First-principles data

| Crystal | Space group | Case | Theory | Defect formation energy with EF halfway between the VBM and CBM [eV] |
|---|---|---|---|---|
| Al2SbAs | I-42d | As on Al's site, in the growth that favours it most | r²SCAN+rVV10 with HSE06 band edges | 2.30 |
| In3PO4 | P63 | Li(In) defect, defect formation energy minimized over growth conditions | r²SCAN with HSE06 band edges | 0.33 |
| Li3Zn2SbO6 | C2/m | Co on Zn's site, in the growth that favours it most | r²SCAN with HSE06 band edges | -0.06 |
| La4Al2O9 | P21/c | interstitial H, in the growth that favours it most | r²SCAN with HSE06 band edges | 0.66 |